DFT results

We ran r2SCAN on LiAgCl2 (P-4m2) and found that its effective mass of holes in the a–b plane is 3.2 mₑ and its effective mass of holes in the c direction is 4.2 mₑ.
When LiZr(CO3)(PO4) (P2_1) is calculated with r2SCAN, the b-axis hole effective mass is 12 mₑ and the hole mass along the a-axis is 15 mₑ.
When Cs2VBr4Cl2 (Fmmm) is calculated with r2SCAN+U+rVV10, the effective mass of holes in the c direction is 0.86 mₑ and the hole mass along the a-axis is 0.90 mₑ.
We ran r2SCAN on Y3(BO3)S3 (P-1) and found that its hole effective mass at 11° from [101] is 0.61 mₑ, its hole effective mass at 30 degrees from the crystallographic a direction is 1.2 mₑ and its hole effective mass at 2° from the b axis is 3.9 mₑ.
When K2MnAuBr6 (I4/m) is calculated with r2SCAN+U+rVV10, the effective mass of holes in the a–b plane is 1.9 mₑ and the effective mass of holes in the c direction is 0.32 mₑ.
When RbNa2SbO4 (I-42m) is calculated with r2SCAN, the effective mass of holes in the a–b plane is 5.6 mₑ and the effective mass of holes in the c direction is 20 mₑ.
We ran r2SCAN+rVV10 on strontium hafnium sulfide (R-3) and found that its effective mass of holes in the a–b plane is 1.5 mₑ and its effective mass of holes in the c direction is 0.53 mₑ.
When BiCuTe2 (Pnma) is calculated with r2SCAN+rVV10, the effective mass of holes in the c direction is 0.77 mₑ, the b-axis hole effective mass is 0.82 mₑ and the hole mass along the a-axis is 1.3 mₑ.
When BaSb2F12 (P-1) is calculated with r2SCAN+rVV10, the hole effective mass at 18 degrees from the crystallographic a direction is 12 mₑ and the effective mass of holes at 22° to the ac-plane normal is 31 mₑ.
We ran r2SCAN+rVV10 on C7H7CuINO (P212121) and found that its hole mass along the a-axis is 0.41 mₑ and its b-axis hole effective mass is 40 mₑ.
When TlSrAlF6 (Imma) is calculated with r2SCAN, the effective mass of holes in the c direction is 2.0 mₑ, the b-axis hole effective mass is 8.5 mₑ and the hole mass along the a-axis is 9.1 mₑ.
When C4H10I3NZr (P-1) is calculated with r2SCAN+rVV10, the hole effective mass at 3° from [110] is 1.1 mₑ, the hole effective mass at 6° from [1−10] is 3.8 mₑ and the effective hole mass along the ab-plane normal is 26 mₑ.